DFT results

Compound; Space group; Method; Remark; Formation energy from the elements [eV/atom]; measured
YZnPTe; R-3m; vdW-DF-C09; doubtful: it includes the strain energy of another functional's geometry; -0.9; -
rhombohedral Rh3Li2; #166; GGA-PBEsol; -; 0.0; -
monoclinic Gd4SnPTe2; #10; r²SCAN; doubtful: it includes the strain energy of another functional's geometry; -1.4; -
trigonal Hf2Zr2CN3; #156; MACE-MPA-0 (machine-learned potential); -; -1.5; -
triclinic Ni4Al5; #2; HSE; -; -0.6; -
Ti4CoGa3; P4/mmm; GGA-PBEsol; -; -0.5; -
Fe2Si; P-3m1; PET-OMat-S (machine-learned potential); -; -0.4; Fe2Si (phase not stated): formation enthalpy = -77.9 kJ/mol
tetragonal RuPt4Zn; #123; r²SCAN; doubtful: it includes the strain energy of another functional's geometry; -0.2; -